At the DFT-PBE level, ordered PbSnSe0.5S0.5Te [P4/mmm] ((1,1) superlattice) (remark: doubtful: it includes the strain energy of another functional's geometry) shows an enthalpy of formation of -0.31 eV/atom.

At the HSE06@PBE level, a sheet of MoSTe shows a theoretical band gap Eg of 1.65 eV.